Ge2TeSe (space group R-3m)
functional: r2SCAN+rVV10
cell volume per atom: 24.0 Å³/atom

V2RhC (space group P6_3/mmc)
functional: r2SCAN+DMFT at 600 K with a fixed double counting, paramagnetic
calculated paramagnetic-phase band gap from dynamical mean-field theory: 0.0 eV
mass enhancement m*/m from DFT+DMFT: 1.18
Sommerfeld coefficient γ per formula unit from DMFT: 8.7 mJ/(mol K²)
maximum DMFT instantaneous local moment √⟨m_z²⟩: 1.75 μ_B
max. long-lived local moment m_z (DMFT, PM phase): 0.13 μ_B

LiYRuH6 (space group F-43m)
functional: AFQMC on cohesion (against r2SCAN)
AFQMC correction to the cohesive energy: 0.09 eV per atom

Mg2V2O7 (space group C2/c), start: HSE06
functional: GW (G₀W₀@HSE06)
calculated band gap: 6.04 eV